{"compound": "Cu8Si", "space_group": "I4/mmm", "system": "(101) surface, 13.1 Å film", "method": "SOGGA", "remark": "doubtful: it includes the strain energy of another functional's geometry", "surface energy [J/m2]": 1.9}
{"compound": "Pd3Se", "space_group": "#63", "system": "(110)-oriented surface, 13.6 Å film", "method": "HISS", "remark": "doubtful: it includes the strain energy of another functional's geometry", "surface energy [J/m2]": 1.1}
{"compound": "BaCoSi2", "space_group": "Pmmn", "system": "(100) surface, 5.8 Å film", "method": "r2SCAN+rVV10", "surface energy [J/m2]": 1.2}
{"compound": "BaPt4In6", "space_group": "#121", "system": "(001)-oriented surface, 10.0 Å film", "method": "DFT-HSE06", "remark": "doubtful: it includes the strain energy of another functional's geometry", "surface energy [J/m2]": 1.1}
{"compound": "Lu2O2Se", "space_group": "P63/mmc", "system": "(11-20) surface, 7.4 Å film", "method": "r2SCAN+D3(BJ)", "surface energy [J/m2]": 1.4}
{"compound": "Hf2NbWC4", "space_group": "C2/m", "system": "(010) surface, 6.3 Å film", "method": "r2SCAN+SOC", "remark": "doubtful: it includes the strain energy of another functional's geometry", "surface energy [J/m2]": 3.2}
{"compound": "gamma-CsPbI3", "space_group": "Pnma", "system": "(001) surface, 8.8 Å film", "method": "HSE12", "remark": "doubtful: it includes the strain energy of another functional's geometry", "surface energy [J/m2]": 0.1}
{"compound": "Ag5Cu3", "space_group": "#160", "system": "(11-20)-oriented surface, 7.0 Å film", "method": "DFT-r2SCAN", "surface energy [J/m2]": 1.1}
{"compound": "BaCa", "space_group": "#129", "system": "(100)-oriented surface, 11.7 Å film", "method": "r2SCAN+SOC", "remark": "doubtful: it includes the strain energy of another functional's geometry", "surface energy [J/m2]": 0.4}
{"compound": "YWN3", "space_group": "#15", "system": "(001)-oriented surface, 11.6 Å film", "method": "DFT-r2SCAN", "surface energy [J/m2]": 1.7}
{"compound": "Pd3NiZn2", "space_group": "#65", "system": "(010)-oriented surface, 12.7 Å film", "method": "HISS", "remark": "doubtful: it includes the strain energy of another functional's geometry", "surface energy [J/m2]": 1.3}
{"compound": "TaMoN", "space_group": "#129", "system": "(110)-oriented surface, 6.5 Å film", "method": "r2SCAN+SOC", "surface energy [J/m2]": 2.6}
{"compound": "PbSn2Te3", "space_group": "#71", "system": "(010)-oriented surface, 12.7 Å film", "method": "DFT-r2SCAN", "surface energy [J/m2]": 0.2}
{"compound": "VFe4AlSi2", "space_group": "#166", "system": "(11-20)-oriented surface, 3.9 Å film", "method": "WC", "remark": "doubtful: it includes the strain energy of another functional's geometry", "surface energy [J/m2]": 2.7}
{"compound": "Al2Ge2O7", "space_group": "#15", "system": "(001)-oriented surface, 4.6 Å film", "method": "DFT-PBEsol", "surface energy [J/m2]": 1.4}
{"compound": "potassium sulfhydrate", "space_group": "#160", "system": "(11-20)-oriented surface, 4.9 Å film", "method": "DFT (LDA)", "remark": "doubtful: it includes the strain energy of another functional's geometry", "surface energy [J/m2]": 0.3}